First-principles data

compound; case; functional; remark; Bader charge of the attacked Ca [e]; Bader charge of the leaving O [e]
amorphous CaMgSi2O6; reaction Ca-O + H2 → Ca-H + H-O of one molecule with one Ca-O bond, at one 2.33 Å bond picked as typical, with the attacked Ca bonded to 8 O, and the leaving O to 1 Si, 1 Mg and 2 Ca at angles of 84°, 91° and 140° to the bond, before the molecule comes; r2SCAN+rVV10; a learned potential made the glass; 1.64; -1.61